{"formula": "Sc6Ag5Zn", "sg": "#71", "xc": "r²SCAN", "number of 3d electrons per scandium atom in filled states": 1.9, "occupied Sc 3d band center relative to the Fermi level [eV]": -1.73, "number of 4d electrons per silver atom in filled states": 9.7, "occupied Ag 4d band center relative to the Fermi level [eV]": -5.38, "number of 3d electrons per zinc atom in filled states": 9.9, "occupied Zn 3d band center relative to the Fermi level [eV]": -7.23}
{"formula": "Cs2ZnI4", "sg": "#62", "xc": "r2SCAN+rVV10", "number of 5p electrons per cesium atom in filled states": 6.0, "band center ε_5p − E_VBM of occupied Cs states [eV]": -7.40, "number of 3d electrons per zinc atom in filled states": 10, "band center ε_3d − E_VBM of occupied Zn states [eV]": -5.97, "number of 5p electrons per iodine atom in filled states": 5.6, "band center ε_5p − E_VBM of occupied I states [eV]": -1.13}
{"formula": "C5H5O3N", "sg": "P-1", "xc": "r2SCAN+rVV10", "number of 2p electrons per nitrogen atom in filled states": 3.2, "band center ε_2p − E_VBM of occupied N states [eV]": -3.02}
{"formula": "MgAg2In", "sg": "#194", "xc": "r²SCAN", "number of 4d electrons per silver atom in filled states": 9.8, "occupied Ag 4d band center relative to the Fermi level [eV]": -5.48, "number of 5s electrons per indium atom in filled states": 1.5, "occupied In 5s band center relative to the Fermi level [eV]": -5.89, "number of 5p electrons per indium atom in filled states": 3.0, "occupied In 5p band center relative to the Fermi level [eV]": -2.76}
{"formula": "La2Fe2O7", "sg": "#227", "xc": "r2SCAN+U", "number of 5d electrons per lanthanum atom in filled states": 1.1, "occupied La 5d band center relative to the Fermi level [eV]": -2.98, "number of 4f electrons per lanthanum atom in filled states": 0.2, "occupied La 4f band center relative to the Fermi level [eV]": -2.04, "number of 3d electrons per iron atom in filled states": 5.6, "occupied Fe 3d band center relative to the Fermi level [eV]": -5.94}
{"formula": "Rh6ZnAs4", "sg": "#187", "xc": "r²SCAN", "number of 4d electrons per rhodium atom in filled states": 8.3, "occupied Rh 4d band center relative to the Fermi level [eV]": -2.84, "number of 3d electrons per zinc atom in filled states": 10, "occupied Zn 3d band center relative to the Fermi level [eV]": -7.53, "number of 4s electrons per arsenic atom in filled states": 1.6, "occupied As 4s band center relative to the Fermi level [eV]": -12.42}
{"formula": "Y2Pd4InAl", "sg": "P-3m1", "xc": "r²SCAN", "number of 4d electrons per yttrium atom in filled states": 1.9, "occupied Y 4d band center relative to the Fermi level [eV]": -2.50, "number of 4d electrons per palladium atom in filled states": 9.3, "occupied Pd 4d band center relative to the Fermi level [eV]": -3.34, "number of 5s electrons per indium atom in filled states": 1.2, "occupied In 5s band center relative to the Fermi level [eV]": -6.12}
{"formula": "C17H12O5", "sg": "#4", "xc": "r2SCAN+rVV10", "number of 2p electrons per carbon atom in filled states": 2.6, "band center ε_2p − E_VBM of occupied C states [eV]": -5.59, "number of 1s electrons per hydrogen atom in filled states": 0.7, "band center ε_1s − E_VBM of occupied H states [eV]": -6.09, "number of 2p electrons per oxygen atom in filled states": 4.2, "band center ε_2p − E_VBM of occupied O states [eV]": -4.88}
{"formula": "SrMg5Pd2", "sg": "#71", "xc": "r²SCAN", "number of 4d electrons per palladium atom in filled states": 9.7, "occupied Pd 4d band center relative to the Fermi level [eV]": -3.23}
{"formula": "Cs2Ru2OF10", "sg": "P2/c", "xc": "r²SCAN", "number of 2p electrons per fluorine atom in filled states": 5.5, "band center ε_2p − E_VBM of occupied F states [eV]": -2.96}
{"formula": "Rb2Pu2O7", "sg": "#14", "xc": "r2SCAN+U", "number of 4p electrons per rubidium atom in filled states": 5.9, "band center ε_4p − E_VBM of occupied Rb states [eV]": -9.58, "number of 6d electrons per plutonium atom in filled states": 1.6, "band center ε_6d − E_VBM of occupied Pu states [eV]": -3.55, "number of 5f electrons per plutonium atom in filled states": 4.7, "band center ε_5f − E_VBM of occupied Pu states [eV]": -2.07}
{"formula": "LaAuGa", "sg": "#12", "xc": "r²SCAN", "number of 4s electrons per gallium atom in filled states": 1.2, "occupied Ga 4s band center relative to the Fermi level [eV]": -6.32, "number of 4p electrons per gallium atom in filled states": 2.3, "occupied Ga 4p band center relative to the Fermi level [eV]": -2.21}
{"formula": "Ti2TaAl3", "sg": "#65", "xc": "r²SCAN", "number of 3d electrons per titanium atom in filled states": 3.0, "occupied Ti 3d band center relative to the Fermi level [eV]": -1.50, "number of 5d electrons per tantalum atom in filled states": 4.2, "occupied Ta 5d band center relative to the Fermi level [eV]": -2.11, "number of 3p electrons per aluminum atom in filled states": 2.4, "occupied Al 3p band center relative to the Fermi level [eV]": -3.24}
{"formula": "Sc4Mn2Ga3C3", "sg": "#15", "xc": "r²SCAN", "number of 3d electrons per scandium atom in filled states": 1.8, "number of 3d electrons per manganese atom in filled states": 5.6, "occupied Mn 3d band center relative to the Fermi level [eV]": -2.47, "number of 4s electrons per gallium atom in filled states": 1.2, "occupied Ga 4s band center relative to the Fermi level [eV]": -6.02, "number of 4p electrons per gallium atom in filled states": 2.3}
{"formula": "CsTlFe2Cl8", "sg": "C2/m", "xc": "r2SCAN+U+rVV10", "number of 5p electrons per cesium atom in filled states": 6.0, "band center ε_5p − E_VBM of occupied Cs states [eV]": -6.11, "number of 6s electrons per thallium atom in filled states": 2.0, "band center ε_6s − E_VBM of occupied Tl states [eV]": -2.56, "number of 6p electrons per thallium atom in filled states": 0.7, "number of 3d electrons per iron atom in filled states": 5.8}
{"formula": "NbIn2", "sg": "#123", "xc": "r²SCAN", "number of 4d electrons per niobium atom in filled states": 4.4, "occupied Nb 4d band center relative to the Fermi level [eV]": -1.88, "number of 5s electrons per indium atom in filled states": 1.0, "occupied In 5s band center relative to the Fermi level [eV]": -5.96, "number of 5p electrons per indium atom in filled states": 2.0, "occupied In 5p band center relative to the Fermi level [eV]": -3.15}
{"formula": "GdPdGe", "sg": "#59", "xc": "r²SCAN", "number of 5d electrons per gadolinium atom in filled states": 2.1, "occupied Gd 5d band center relative to the Fermi level [eV]": -2.72, "number of 4f electrons per gadolinium atom in filled states": 7.1, "occupied Gd 4f band center relative to the Fermi level [eV]": -5.43, "number of 4d electrons per palladium atom in filled states": 9.2, "occupied Pd 4d band center relative to the Fermi level [eV]": -3.50}
{"formula": "Nb5Ga2Al", "sg": "#140", "xc": "r²SCAN", "number of 4d electrons per niobium atom in filled states": 4.2, "occupied Nb 4d band center relative to the Fermi level [eV]": -1.74, "number of 4s electrons per gallium atom in filled states": 1.0, "occupied Ga 4s band center relative to the Fermi level [eV]": -6.85, "number of 4p electrons per gallium atom in filled states": 2.2, "occupied Ga 4p band center relative to the Fermi level [eV]": -2.66}
{"formula": "Sr3CoO5", "sg": "#140", "xc": "r2SCAN+U", "number of 3d electrons per cobalt atom in filled states": 6.7, "band center ε_3d − E_VBM of occupied Co states [eV]": -5.81, "number of 2p electrons per oxygen atom in filled states": 5.2, "band center ε_2p − E_VBM of occupied O states [eV]": -2.40}
{"formula": "Sr4Ag3Au", "sg": "Pmm2", "xc": "r²SCAN", "number of 4d electrons per silver atom in filled states": 9.9, "occupied Ag 4d band center relative to the Fermi level [eV]": -5.07, "number of 5d electrons per gold atom in filled states": 9.9, "occupied Au 5d band center relative to the Fermi level [eV]": -4.63}
{"formula": "Rb2PbHBr5", "sg": "#36", "xc": "r2SCAN+rVV10", "number of 4p electrons per rubidium atom in filled states": 6.0, "band center ε_4p − E_VBM of occupied Rb states [eV]": -9.56, "number of 6s electrons per lead atom in filled states": 2.0, "band center ε_6s − E_VBM of occupied Pb states [eV]": -6.36, "number of 6p electrons per lead atom in filled states": 1.4, "number of 1s electrons per hydrogen atom in filled states": 0.5}
{"formula": "C2H6SeSCl2", "sg": "#4", "xc": "r2SCAN+rVV10", "number of 2p electrons per carbon atom in filled states": 3.3, "band center ε_2p − E_VBM of occupied C states [eV]": -5.40, "number of 1s electrons per hydrogen atom in filled states": 0.6, "band center ε_1s − E_VBM of occupied H states [eV]": -5.42, "number of 4p electrons per selenium atom in filled states": 3.7, "number of 3p electrons per sulfur atom in filled states": 3.7}
{"formula": "C16H21NO2", "sg": "#4", "xc": "r2SCAN+rVV10", "number of 2p electrons per carbon atom in filled states": 2.9, "band center ε_2p − E_VBM of occupied C states [eV]": -5.07, "number of 1s electrons per hydrogen atom in filled states": 0.7, "band center ε_1s − E_VBM of occupied H states [eV]": -5.33, "number of 2p electrons per oxygen atom in filled states": 4.4, "band center ε_2p − E_VBM of occupied O states [eV]": -4.62}
{"formula": "picromerite (K2Mg(SO4)2·6H2O)", "xc": "r²SCAN", "number of 2p electrons per oxygen atom in filled states": 5.0, "band center ε_2p − E_VBM of occupied O states [eV]": -2.87}
{"formula": "Ca5Rh2Au", "sg": "#140", "xc": "r²SCAN", "number of 4d electrons per rhodium atom in filled states": 9.0, "occupied Rh 4d band center relative to the Fermi level [eV]": -1.80, "number of 5d electrons per gold atom in filled states": 9.9, "occupied Au 5d band center relative to the Fermi level [eV]": -4.71}
{"formula": "C11H9AgCl4N2O2", "sg": "P21", "xc": "r2SCAN+rVV10", "number of 4d electrons per silver atom in filled states": 9.8, "band center ε_4d − E_VBM of occupied Ag states [eV]": -2.46, "number of 2p electrons per carbon atom in filled states": 2.6, "band center ε_2p − E_VBM of occupied C states [eV]": -6.21, "number of 2p electrons per oxygen atom in filled states": 4.7, "band center ε_2p − E_VBM of occupied O states [eV]": -3.49}
{"formula": "CsKPH", "sg": "#156", "xc": "r2SCAN+rVV10", "number of 1s electrons per hydrogen atom in filled states": 1.0, "band center ε_1s − E_VBM of occupied H states [eV]": -6.48}
{"formula": "La5Ir2Cu", "sg": "#140", "xc": "r²SCAN", "number of 5d electrons per lanthanum atom in filled states": 2.2, "occupied La 5d band center relative to the Fermi level [eV]": -1.98, "number of 4f electrons per lanthanum atom in filled states": 0.2, "occupied La 4f band center relative to the Fermi level [eV]": -1.84, "number of 5d electrons per iridium atom in filled states": 7.9, "occupied Ir 5d band center relative to the Fermi level [eV]": -2.73}
{"formula": "Sb4PTe7", "sg": "#164", "xc": "r2SCAN+rVV10", "number of 5s electrons per antimony atom in filled states": 1.9, "occupied Sb 5s band center relative to the Fermi level [eV]": -9.54, "number of 5p electrons per antimony atom in filled states": 2.8, "occupied Sb 5p band center relative to the Fermi level [eV]": -4.41, "number of 3p electrons per phosphorus atom in filled states": 3.2, "occupied P 3p band center relative to the Fermi level [eV]": -4.18}
{"formula": "CaMgPt2Ga2", "sg": "#164", "xc": "r²SCAN", "number of 5d electrons per platinum atom in filled states": 9.2, "occupied Pt 5d band center relative to the Fermi level [eV]": -3.45, "number of 4s electrons per gallium atom in filled states": 1.4, "occupied Ga 4s band center relative to the Fermi level [eV]": -6.68, "number of 4p electrons per gallium atom in filled states": 2.6, "occupied Ga 4p band center relative to the Fermi level [eV]": -3.19}
{"formula": "C16H20FNO2", "sg": "#1", "xc": "r2SCAN+rVV10", "number of 2p electrons per nitrogen atom in filled states": 3.4, "band center ε_2p − E_VBM of occupied N states [eV]": -4.54, "number of 2p electrons per fluorine atom in filled states": 5.3, "band center ε_2p − E_VBM of occupied F states [eV]": -4.53}
{"formula": "Ca2Ag3Al4Sn", "sg": "#115", "xc": "r²SCAN", "number of 5p electrons per tin atom in filled states": 3.0, "occupied Sn 5p band center relative to the Fermi level [eV]": -3.55}